DFT results

r²SCAN predicts that CaPd2PtB (#99) has a R(450 nm) of 56 %, a R(550 nm) of 55 %, a R(633 nm) of 52 % and a R(650 nm) of 52 %. r²SCAN predicts that Ti6Sn2As (#189) has a R(450 nm) of 50 %, a R(550 nm) of 45 %, a R(633 nm) of 51 % and a R(650 nm) of 54 %.